* outward diffusion of H at the Ni/Si-terminated NiSi(111) surface, axes b < a < c, 1.3 H atoms/nm², from its most stable site 2.15 to 4.3 Å deep to that up to 2.15 Å deep: r²SCAN+rVV10 on rescaled rev-vdW-DF2 geometries (remark: not checked against measurements) effective barrier for the overall process, ZPE not included 0.20 eV
* scandium-doped wurtzite GaN (25% of cation sites), (0001) layer biaxially strained by +1%, one Ga36Sc12N48 quasirandom cell, no configurational averaging: r²SCAN+rVV10 (remark: this method missed its lab check) ε∞ (E ⊥ c) 5.73, ε_∞ parallel to c 5.86
* third transition state in the aqueous cleavage of the Si-O bond of Si(NHSiH3)2(OH)-OSiH3 (a cluster model of silicon oxynitride) by HF, 3 further explicit waters, etchant at 1 mol/L, associative path; at this point: Si-O breaks: B3LYP-D4/C-PCM d(Si–O) for the bond to the leaving group 2.368 Å, magnitude of the imaginary vibrational frequency 141 cm^-1
* rutile germania [P42/mnm], N replacing O, most stable geometry for each charge state: r2SCAN (remark: not checked against measurements) V_rel (q = 0) 2.1 Å3
* Ge [Fd-3m], under a constant hydrostatic pressure of 8 GPa, in tension along [100], other stresses relaxed, stress and strain counted from the hydrostatic state: r2SCAN (remark: past the first instability in r2SCAN) minimum acoustic wave modulus ρv_min² (22.5% strain in tension) -1.2 GPa
* Cu (copper) [Fm-3m], freestanding 0.88-nm-thick (110)-oriented thin film, 7 monolayers: r2SCAN (remark: this method missed its lab check on elements' work functions) WF 4.31 eV
* Rh (rhodium metal) [Fm-3m], Hf substituting for Rh at the (111) coherent twin boundary: r2SCAN (remark: this method missed its lab check) change in fault energy per 1% of sites, estimated for a dilute random solid solution -8.5 mJ/m²
* Sr7Au3 [P63mc], r2SCAN structure: HSE06 G/A (ballistic) across (0001) 0.213 ×10¹⁵ S/m², G/A (ballistic) across (10-10) 0.192 ×10¹⁵ S/m², G/A (ballistic) across (11-20) 0.193 ×10¹⁵ S/m², G/A (ballistic) across (10-11) 0.205 ×10¹⁵ S/m²